crystal, case, method, remark, result
"Si0.5Ge0.5(100), with OH on each dimer's Si and H on its Ge, on alternate sides of the row", "etch step (*Ge)(*GeH)(*Si)Si(OH) + H2O(g) → (*Ge)(*Si)Si(OH)2 + *GeH2 (H2O breaking the Si-Ge dimer bond), at the Si that starts bonded to O at 1.66, Si at 2.36, Ge at 2.40 and Ge at 2.46 Å, whose 2.46 Å bond breaks, 1.22 nm² cell", HSE06-D3(BJ)//r2SCAN+rVV10, not checked against measurements; one random arrangement of the alloy, pre-reaction adsorption energy (negative = favorable) -0.62 eV; product energy relative to the separated reactants -0.90 eV; reaction energy ΔE at the best site identified (product minus isolated reactants) -0.96 eV
gas-phase reaction HfCl3(OEt) → HfCl3 + OEt, -, a collision-limit estimate on ωB97M(2)//PBE0-D3(BJ), not checked against measurements, common logarithm of an upper bound on the high-pressure-limit rate constant in s⁻¹ at 200 °C -38.2; common logarithm of an upper bound on the high-pressure-limit rate constant in s⁻¹ at 300 °C -28.2; common logarithm of an upper bound on the high-pressure-limit rate constant in s⁻¹ at 400 °C -21.1
the gas-phase dissociation S3 → S2 + S, parent molecule: trisulfur, CCSD(T)//ωB97X-D3(BJ), not checked against measurements; spin-contaminated, bond dissociation energy at 0 K 2.48 eV
surface reaction Rh(CH2CHCH2)3(ads) + H(ads) → Rh(CH2CHCH2)2(ads) + CH3CHCH2(ads) on Rh(111) bearing 5.1 preadsorbed H per nm², 1.57 nm² cell, r2SCAN+rVV10//rev-vdW-DF2, "the same calculation in rev-vdW-DF2 missed its lab check on clean surfaces' barriers; a lower path, on which other bonds change too, may exist; only an estimate, as no saddle converged; the slab's lower magnetic state isn't used; the clean surface's cell may differ in width; the clean surface's value is doubtful", "coverage-induced shift of the transition-state energy from its clean-surface value, both relative to the gas phase 0.03 eV"
a-In2O3, "O atom (bonded to 4 In; 3.87 Å from the defect) at interstitial H (charge -1; as a hydroxyl; nearest metals In at 2.9 Å, In at 2.9 Å, In at 2.9 Å, In at 3.0 Å and In at 3.0 Å)", r2SCAN, "such values missed their lab check; a learned potential made the glass; it may ionize in a larger cell; metals trap two of the electrons, and in HSE06 such forms are almost never as stable as charge +1; includes a lasting rearrangement of the glass", ¹⁷O QCC (C_Q) 1.40 MHz; EFG asymmetry parameter η 0.75
Si36O75H6 model of amorphous SiO2 with a 1:6 OH-to-Si ratio, "one CO2 molecule, at one cell's lowest site, centred 3.02 Å from the nearest atom of the undisturbed glass, closest contact O to O 2.99 Å", rev-vdW-DF2 on r2SCAN+rVV10 geometries, not checked against measurements; the glass is a bond-switching model, incorporation energy relative to the isolated gas species (negative if bound) -0.44 eV
Si, "substitutional vanadium atom, charge -1, spin 1, about Td symmetry, nucleus: Si with 3 Si at 2.34 Å and 1 V at 2.45 Å, 2.45 Å from the atom with the most spin, mean of 4 alike", r2SCAN on HSE06 geometries, the isotropic part lacks core polarization, isotropic ²⁹Si hyperfine parameter A_iso 45.5 MHz; anisotropic part b of the silicon-29 hyperfine interaction (where A∥ = a + 2b) 2.38 MHz
F on O's site in amorphous In-Ga oxide (In:Ga = 1:1), "at an O site originally bonded to Ga at 1.89 Å, Ga at 1.92 Å, In at 2.16 Å, Ga at 2.20 Å", HSE06 (relaxed in HSE06), a learned potential made the glass; not checked against measurements; one site in one model, "reaction energy for filling the oxygen vacancy with ½F2 (charge state 0 → +1, Fermi level at the CBM, negative if favorable) -4.17 eV; reaction energy for filling the oxygen vacancy with ½F2 (charge state +2 → +1, Fermi level at the CBM, negative if favorable) -4.02 eV"
reaction C2H6* → 2 CH3* on Mo/N-terminated β-Mo2N(001), -, harmonic transition-state theory on r2SCAN+rVV10//rev-vdW-DF2, the same calculation in rev-vdW-DF2 missed its lab check on barriers, log10 of the forward rate constant in s⁻¹ at 200 °C -12.3; log10 of the forward rate constant in s⁻¹ at 300 °C -8.1; log10 of the forward rate constant in s⁻¹ at 400 °C -5.1; base-10 logarithm of the per-site reverse rate constant in s⁻¹ at 300 °C and unit coverages -9.1; log10 of the reaction probability per gas-surface collision at 300 °C -19.2
m-ZrO2(-111) hydroxylated with 4.5 bridging OH nm⁻², "tetrakis(dimethylamido)hafnium adsorbed on a full inhibitor layer of butanethiol (bound by BuSH + OH* → C4H9S* + H2O; 3.0 per nm²), 1.33 nm² cell", r2SCAN+rVV10, -, "shortest hydrogen–zirconium distance, from the molecule to the surface 3.02 Å; height of the precursor's Hf relative to the undisturbed layer's topmost non-H atom 0.3 Å; Bader net charge of the adsorbate 0.00 e"
"OH-covered Cu2O(100) (5.6 bridging OH per nm²), a model for native Cu oxide", "reaction O-H* + Mo(NtBu)2(NMe2)2 → O-Mo(NtBu)(NHtBu)(NMe2)2* (Mo(NtBu)2(NMe2)2 = bis(tert-butylimido)bis(dimethylamido)molybdenum), 1.43 nm² cell, gas at 10 Pa", transition-state theory on rev-vdW-DF2//r2SCAN+rVV10, "this method missed its lab check on sticking probabilities; a higher saddle may lie on the way; an unconfirmed saddle; from a constrained structure, not a true saddle; with estimated vibrations", log10 of the forward rate constant from the adsorbed state (s⁻¹) at 250 °C 5.3
an N dangling bond (backed by three Ga) near the interface of Al2SiO5 on GaN(0001), "1.2 Å into the GaN from interface 2, the N face, (000-1), of GaN against Al2SiO5", r2SCAN, one site in one model; the same calculation in HSE06 failed its lab check on Si and SiC, thermodynamic charge-state transition energy (0/-1) from the valence band top of GaN 0.84 eV